formula  symmetry  theory  energy of mixing from BaAgAlGa2 and BaAgAlSn2 in the Imm2 structure [meV/atom]
monoclinic BaAgAlGaSn  C2, #5  SevenNet-l3i5 (machine-learned potential)  1.220